Simulation summary

Sr2CaCoS6 [#14], on the lattice of Sr2CaIrS6 | DFT-HSE06 | largest spin moment on one atom 1.712 μB
AgP3O8 [#12] | DFT-PBEsol (remark: doubtful) | hole mass (harmonic mean over directions) 5.154 m_e